{"formula": "cubic Y₂O₃", "case": "N_O defect, net spin moment: 2 μB for charge +3, 1 μB for charge +2", "xc": "HISS", "remark": "it has rearranged away from the named sites; one charge is never the lowest (negative U)", "mass-weighted displacement ΔQ between charge states +3 and +2 [amu^½ Å]": 2.56, "maximum atomic displacement between charge states +3 and +2 [Å]": 0.17}
{"formula": "diamond-cubic Ge", "case": "S_Ge-V_Ge complex, at the measured lattice, charge 0, atom: Ge with 1 S at 2.42 Å and 3 Ge at 2.45 to 2.48 Å, 2.4 Å from the defect", "xc": "HSE06 ΔSCF on r2SCAN geometries", "remark": "such values missed their lab check; the ground state's spin is unsure; one k-point can split like atoms by about 0.3 eV", "EB(Ge 2p) − EB(Ge 2p, perfect crystal) [eV]": 0.64}
{"formula": "bare zinc-blende ZnS(110)", "case": "surface S atom (bonded to H and 3 Zn; donating an H bond to Br; 0.2 Å below the adsorbate-free surface's top heavy atom) beside reacted HBr (split into Br (on Zn) and H (on S)), at a coverage of 0.82/nm²", "xc": "HSE06 ΔSCF on r2SCAN+rVV10 geometries", "remark": "its lab check passed, but had no case like this; other products may be lower", "S 2p3/2 core-level binding energy (CLBE, from the surface's pre-adsorption vacuum level, aligned to one measured peak) [eV]": 168.10, "S 2p3/2 core-level shift with respect to the substrate line [eV]": 1.04}
{"formula": "the reaction HCOOH* → HCOO* + H* on Ru(0001) precovered with 3.1 Me-amd per nm²", "case": "1.59 nm² cell, Me-amd: N,N'-dimethylacetamidinate", "xc": "rev-vdW-DF2", "remark": "this method missed its lab check on clean surfaces' barriers; any barrier to entering the layer is left out", "ETS relative to the gas-phase reactant [eV]": -0.40}
{"formula": "β-Ga₂O₃", "case": "Zn_Ga-Zr_Ga complex, ground-state configuration in each charge state", "xc": "HSE06 hybrid DFT", "remark": "the supercell may bias an open shell's anisotropy; not checked against measurements", "lowest principal value of the force dipole tensor at defect charge q = +1, Fermi level at the top of the valence band (positive when it dilates the crystal) [eV]": 9.6, "middle of the three eigenvalues of the elastic dipole P, charge state q = +1, Fermi level pinned at the VBM, P > 0 for expansion [eV]": 15.2, "maximum eigenvalue of the elastic dipole tensor Pij for q = +1 and EF = E_VBM (positive = expansive) [eV]": 15.7}
{"formula": "quartz (SiO₂)", "sg": "P3₂21", "case": "Al_Si-Liᵢ complex, charge +1, spin 1/2, about C1 symmetry, nucleus: Si with 4 O at 1.60 to 1.64 Å, 3.85 Å from the atom with the most spin", "xc": "DD-PBE0 on HSE06 geometries", "remark": "HSE06, which gave the structure, may spread the hole too far", "Voronoi atomic spin population ρ [electrons]": 0.000}
{"formula": "Rh(CH2CHCH2)(CO) adsorbed on Si-terminated MnP-type RhSi(011) (axes b < a < c) precovered with 6.3 Cl per nm²", "case": "1.58 nm² cell", "xc": "RPBE//rev-vdW-DF2", "remark": "the same calculation in rev-vdW-DF2 missed its lab check on clean surfaces; it binds differently on the clean surface", "adsorption energy difference from the bare surface (positive if weaker) [eV]": 1.22}
{"formula": "α-Al₂O₃ (0001) (hydroxylated, bridging OH: 15.3 nm⁻²)", "case": "I atom (in HfI3; bonded to Hf; accepting an H bond from O; one of 3 alike) of the adsorbed product of the step O-H* + HfI4 → O-HfI3* + HI, at a coverage of 0.73/nm²", "xc": "r2SCAN ΔSCF on r2SCAN+rVV10 geometries", "remark": "not checked against measurements; the product may have lower forms", "I 3d5/2 binding energy shift relative to I bonded to Hf in gas-phase HfI₄ [eV]": -2.95, "initial-state contribution to the I 3d5/2 core-level shift relative to I bonded to Hf in gas-phase HfI₄ [eV]": -2.25, "final-state component ΔE_final of the I 3d5/2 shift from I bonded to Hf in HfI₄ gas [eV]": -0.70}
{"formula": "encounter complex in the gas-phase protolytic reaction of Hf(OH)₃F with H₂O yielding Hf(OH)₄ and HF", "case": "spin singlet", "xc": "PBE0-D3(BJ)//ωB97X-D3(BJ)", "remark": "not checked against measurements", "relative enthalpy at 298 K (vs. separated reactants) [kJ mol⁻¹]": -53.8}
{"formula": "TiSi", "sg": "Pnma", "case": "Pᵢ defect, energetically preferred site, P with 4 Ti and 4 Si neighbors", "xc": "r2SCAN meta-GGA", "smallest ħω of the three localized P modes in a rigid host lattice [meV]": 34, "second-lowest of the three local vibrational mode energies of P (host atoms fixed) [meV]": 47, "energy of the highest of the three local vibrational modes of P in a frozen host lattice [meV]": 51}
{"formula": "Si(100)-(2×1), with one NH2 and one H on each dimer, and every NH2 on the same side of the row", "case": "band of the antisymmetric C-H stretch of CH3 bonded to C (6 modes per cell) at the reacting site after the step N-H* + Hf(NEtMe)4 → N-Hf(NEtMe)3* + HNEtMe, 1.2 nm² cell", "xc": "GGA-PBEsol", "remark": "the product may have lower forms", "harmonic band position averaged over modes with intensities as weights [cm-1]": 3020}
{"formula": "Ge on Ga's site with added H near the interface of Al2O3 on cation-terminated In0.5Ga0.5As(001)", "case": "3.6 Å below interface 1 on the In₀.₅Ga₀.₅As side, top Al₂O₃/cation-terminated In₀.₅Ga₀.₅As(001) interface", "xc": "HSE06 hybrid DFT", "remark": "one site in one model; the passivant doesn't stay bonded at the defect; includes a wider rearrangement of the stack; not checked against measurements", "H dissociation energy to an interstitial site 7.3 Å into In₀.₅Ga₀.₅As, EF at EV of In₀.₅Ga₀.₅As (positive if bound) [eV]": 0.28, "E_bind(H) w.r.t. H_i 7.3 Å into In₀.₅Ga₀.₅As, positive if bound, EF = E_midgap of In₀.₅Ga₀.₅As [eV]": 0.28, "binding energy of H (positive for bound) referenced to the H interstitial 7.3 Å deep in In₀.₅Ga₀.₅As, EF at the conduction-band minimum of In₀.₅Ga₀.₅As [eV]": 0.28}
{"formula": "In-Ga-Zn oxide (amorphous, 2:3:1 metal atomic ratio)", "case": "O atom (bonded to 2 In and 1 Ga; 3.28 Å from the defect) at interstitial H (charge -1; as a hydroxyl; nearest metals Zn at 2.3 Å, Ga at 2.5 Å, In at 2.7 Å, In at 3.0 Å and Ga at 3.1 Å)", "xc": "r2SCAN meta-GGA", "remark": "such values missed their lab check; a learned potential made the glass; it may ionize in a larger cell; metals trap two of the electrons, and in HSE06 such forms are almost never as stable as charge +1; includes a lasting rearrangement of the glass", "NQCC C_Q for ¹⁷O [MHz]": 5.20, "quadrupolar asymmetry parameter ηQ": 0.48}
{"formula": "reaction MoH2Cp2* + H* → MoH2(Cp)* + CpH* on Mo(111)", "xc": "rev-vdW-DF2", "remark": "the saddle is only one stage's, and another may be higher; the barrier may be far too high, as the path may not begin at the reactant's lowest pose; DFT didn't follow the whole path", "length of the breaking Mo-C bond in the transition state [Å]": 2.60, "forming C-H bond distance at the TS [Å]": 1.25, "magnitude of the imaginary frequency at the transition state in the rigid-slab approximation [cm-1]": 292, "net adsorbate charge at the transition state from Bader analysis [e]": -1.78, "ΔZPE‡ (forward) [eV]": -0.04}
{"formula": "the reaction Co(iPr-amd)2* → Co(iPr-amd)* + iPr-amd* on Si-terminated CoSi2(111) precovered with 2.0 N(CH3)2 per nm²", "case": "1.49 nm² cell, iPr-amd: N,N'-diisopropylacetamidinate", "xc": "harmonic transition-state theory on r2SCAN+rVV10//rev-vdW-DF2", "remark": "the same calculation in rev-vdW-DF2 missed its lab check on clean surfaces' barriers; a lower path may have been missed; only an estimate, as no saddle converged; may be too fast, as any rise to the separated fragments isn't counted; may be bound too weakly, as this method favours another spin", "log10 of the forward rate constant in s⁻¹ at 200 °C": 8.1, "log10 of the forward rate constant in s⁻¹ at 300 °C": 8.4, "log10 of the forward rate constant in s⁻¹ at 400 °C": 8.6, "base-10 logarithm of the reaction probability per incident gas molecule at 300 °C, if not blocked by the layer": -3.0}
{"formula": "In-Ga-Zn oxide (amorphous, 4:1:1 metal atomic ratio)", "case": "O atom (of those within 4 Å) whose 1s level changes most at an O vacancy (charge 0)", "xc": "r2SCAN with a full core hole", "remark": "such values missed their lab check; a learned potential made the glass; some sites may ionize in a larger cell; some sites aren't minima in HSE06; some sites include a lasting rearrangement of the glass", "avg. O K-edge XAS ΔE_onset (25 sites, ref. same atom without defect) [eV]": -0.29, "shift of the O K-edge absorption threshold with respect to the same atom in the absence of the defect, minimum across 25 sites [eV]": -0.89, "defect-induced shift of the O K-edge XAS onset for the same atom (highest of 25 sites) [eV]": 0.50, "1σ(ΔE_onset) for O K-edge absorption over 25 sites [eV]": 0.33, "site-averaged O K-edge onset shift ΔE_onset for O bonded to 2 In and 1 Ga (4 sites, relative to the same atom in the defect-free cell) [eV]": -0.22, "site-averaged O K-edge onset shift ΔE_onset for O bonded to 2 In and 1 Zn (3 sites, relative to the same atom in the defect-free cell) [eV]": -0.50}